Within MS-B86bl, N_i^{0} in Au5Ca8Pd (space group I-4, tetragonal) (28-atom supercell, elemental reference states) (remark: doubtful: it includes the strain energy of another functional's geometry) is found to have a defect formation enthalpy ΔHf of 0.0 eV.